monoclinic HfO2, Al-W pair (AlHf–WHf), charge -2, spin 3/2, about C1 symmetry, nucleus: Hf with 7 O at 2.03 to 2.27 Å, 3.12 Å from the atom with the most spin by DFT-HSE06 (remark: hardly checked against measurements for such a metal; the isotropic part lacks core polarization) => smallest-magnitude principal value of the ¹⁷⁷Hf hyperfine tensor 6.35 MHz, ¹⁷⁷Hf HFC principal value Aii (second largest in magnitude) 6.54 MHz, ¹⁷⁷Hf HFC principal value Aii (greatest in magnitude) 6.91 MHz